| Compound | Space group | System | Theory | Remark | Result |
|---|---|---|---|---|---|
| monoclinic HfO₂ | - | Lu atom occupying a Hf lattice site complexed with a S atom occupying an O lattice site, charge state -1, at the O site coordinated by 3 Hf at 2.04–2.14 Å | r²SCAN | such values missed their lab check | initial-state O 1s binding-energy shift from the perfect crystal (mean over 2 atoms 2.2 Å from the defect's centre) -0.45 eV; initial-state O 1s binding-energy shift from the perfect crystal (one atom 2.3 Å from the defect's centre) -0.39 eV; initial-state O 1s binding-energy shift from the perfect crystal (one atom 2.6 Å from the defect's centre) -0.47 eV; initial-state O 1s binding-energy shift from the perfect crystal (one atom 3.0 Å from the defect's centre) -0.36 eV; initial-state O 1s binding-energy shift from the perfect crystal (one atom 3.3 Å from the defect's centre) -0.36 eV; initial-state O 1s binding-energy shift from the perfect crystal (one atom 3.4 Å from the defect's centre) -0.42 eV |
| monoclinic Ga₂O₃ | - | Al atom occupying a Ga lattice site complexed with a Zr atom occupying a Ga lattice site, charge state +1, at the Ga site coordinated by 6 O at 1.94–2.07 Å | r²SCAN | such values missed their lab check | initial-state O 1s binding-energy shift from the perfect crystal (one atom 3.2 Å from the defect's centre) 0.12 eV; initial-state O 1s binding-energy shift from the perfect crystal (one atom 3.3 Å from the defect's centre) 0.22 eV; initial-state O 1s binding-energy shift from the perfect crystal (one atom 3.4 Å from the defect's centre, the lower in value of 2 sorts there) 0.39 eV; initial-state O 1s binding-energy shift from the perfect crystal (one atom 3.4 Å from the defect's centre, the higher in value of 2 sorts there) 0.67 eV; initial-state O 1s binding-energy shift from the perfect crystal (one atom 3.6 Å from the defect's centre) 0.55 eV |
| HfSiO4 | I41/amd | La on Hf's site next to interstitial H, charge 0 | r²SCAN | such values missed their lab check | initial-state O 1s binding-energy shift from the perfect crystal (one atom 1.3 Å from the defect's centre) 1.82 eV; initial-state O 1s binding-energy shift from the perfect crystal (one atom 1.9 Å from the defect's centre) -0.44 eV; initial-state O 1s binding-energy shift from the perfect crystal (one atom 2.3 Å from the defect's centre, the lower in value of 2 sorts there) -0.38 eV; initial-state O 1s binding-energy shift from the perfect crystal (one atom 2.3 Å from the defect's centre, the higher in value of 2 sorts there) -0.02 eV; initial-state O 1s binding-energy shift from the perfect crystal (one atom 2.9 Å from the defect's centre) 0.35 eV; initial-state O 1s binding-energy shift from the perfect crystal (one atom 3.0 Å from the defect's centre) 0.13 eV |
| monoclinic ZrO₂ | - | Si atom occupying a Zr lattice site complexed with a Ta atom occupying a Zr lattice site, charge state -1 | r²SCAN | such values missed their lab check | initial-state O 1s binding-energy shift from the perfect crystal (one atom 4.3 Å from the defect's centre) -0.34 eV; initial-state O 1s binding-energy shift from the perfect crystal (one atom 4.9 Å from the defect's centre) -0.28 eV; initial-state O 1s binding-energy shift from the perfect crystal (one atom 5.5 Å from the defect's centre) -0.26 eV |
| ordered Hf₀.₅Zr₀.₅O₂ | Pc, monoclinic | Sr atom occupying a Hf lattice site complexed with a W atom occupying a Hf lattice site, polar orthorhombic, layer-by-layer Hf/Zr ordering on (001), defect charge 0 | r²SCAN | such values missed their lab check | initial-state O 1s binding-energy shift from the perfect crystal (one atom 1.0 Å from the defect's centre) 1.44 eV; initial-state O 1s binding-energy shift from the perfect crystal (one atom 2.3 Å from the defect's centre) -0.35 eV; initial-state O 1s binding-energy shift from the perfect crystal (one atom 2.5 Å from the defect's centre, the lower in value of 2 sorts there) -0.59 eV; initial-state O 1s binding-energy shift from the perfect crystal (mean over 2 atoms 2.5 Å from the defect's centre, the higher in value of 2 sorts there) 0.76 eV; initial-state O 1s binding-energy shift from the perfect crystal (one atom 2.6 Å from the defect's centre) 0.14 eV; initial-state O 1s binding-energy shift from the perfect crystal (mean over 2 atoms 3.2 Å from the defect's centre, the lower in value of 2 sorts there) -0.37 eV |
| alpha-Al2O3 | R-3c | Y on Al's site next to Y on Al's site, charge 0 | r²SCAN | such values missed their lab check | initial-state O 1s binding-energy shift from the perfect crystal (one atom 3.3 Å from the defect's centre) -0.28 eV; initial-state O 1s binding-energy shift from the perfect crystal (one atom 3.5 Å from the defect's centre) -0.30 eV; initial-state O 1s binding-energy shift from the perfect crystal (one atom 3.6 Å from the defect's centre) -0.28 eV; initial-state O 1s binding-energy shift from the perfect crystal (one atom 3.7 Å from the defect's centre) 0.32 eV; initial-state O 1s binding-energy shift from the perfect crystal (one atom 4.0 Å from the defect's centre) -0.29 eV |
| α-quartz GeO₂ | - | P atom occupying a Ge lattice site complexed with a Ge-site vacancy, charge state -3 | r²SCAN | such values missed their lab check | initial-state O 1s binding-energy shift from the perfect crystal (one atom 4.4 Å from the defect's centre, the lower in value of 2 sorts there) -1.80 eV; initial-state O 1s binding-energy shift from the perfect crystal (one atom 4.4 Å from the defect's centre, the higher in value of 2 sorts there) -0.88 eV; initial-state O 1s binding-energy shift from the perfect crystal (one atom 4.5 Å from the defect's centre) -2.29 eV; initial-state O 1s binding-energy shift from the perfect crystal (one atom 5.9 Å from the defect's centre) -2.11 eV; initial-state O 1s binding-energy shift from the perfect crystal (one atom 6.1 Å from the defect's centre) -2.27 eV |
| hexagonal La2O3 | P-3m1 | Zr on La's site next to interstitial H, charge -2 | r²SCAN | such values missed their lab check | initial-state O 1s binding-energy shift from the perfect crystal (mean over 2 atoms 4.2 Å from the defect's centre) -0.18 eV; initial-state O 1s binding-energy shift from the perfect crystal (one atom 4.3 Å from the defect's centre) 0.25 eV; initial-state O 1s binding-energy shift from the perfect crystal (one atom 5.1 Å from the defect's centre) -0.12 eV |
| cubic Y2O3 | Ia-3 | Hf on Y's site next to Si on Y's site, charge 0, on the Y site with 6 O at 2.25 to 2.33 Å | r²SCAN | such values missed their lab check | initial-state O 1s binding-energy shift from the perfect crystal (one atom 2.0 Å from the defect's centre) -0.16 eV; initial-state O 1s binding-energy shift from the perfect crystal (one atom 2.1 Å from the defect's centre, the lower in value of 2 sorts there) 0.70 eV; initial-state O 1s binding-energy shift from the perfect crystal (one atom 2.1 Å from the defect's centre, the higher in value of 2 sorts there) 0.78 eV; initial-state O 1s binding-energy shift from the perfect crystal (one atom 2.2 Å from the defect's centre) -0.38 eV; initial-state O 1s binding-energy shift from the perfect crystal (one atom 2.6 Å from the defect's centre) 0.75 eV; initial-state O 1s binding-energy shift from the perfect crystal (one atom 3.0 Å from the defect's centre) -0.63 eV |
| MgO | Fm-3m | Na on Mg's site next to interstitial H, charge 0 | r²SCAN | such values missed their lab check | initial-state O 1s binding-energy shift from the perfect crystal (one atom 1.6 Å from the defect's centre) 2.35 eV; initial-state O 1s binding-energy shift from the perfect crystal (mean over 2 atoms 2.1 Å from the defect's centre) -0.21 eV; initial-state O 1s binding-energy shift from the perfect crystal (mean over 2 atoms 2.5 Å from the defect's centre) -0.43 eV; initial-state O 1s binding-energy shift from the perfect crystal (one atom 2.9 Å from the defect's centre) -0.52 eV; initial-state O 1s binding-energy shift from the perfect crystal (one atom 3.0 Å from the defect's centre) 0.20 eV |
| rutile TiO₂ | - | Pd atom occupying a Ti lattice site, charge state 0 | r²SCAN | such values missed their lab check | initial-state O 1s binding-energy shift from the perfect crystal (mean over 6 atoms 2.0 Å from the defect's centre) 0.39 eV; initial-state O 1s binding-energy shift from the perfect crystal (mean over 4 atoms 3.5 Å from the defect's centre) -0.02 eV; initial-state O 1s binding-energy shift from the perfect crystal (mean over 3 atoms 3.6 Å from the defect's centre) -0.04 eV |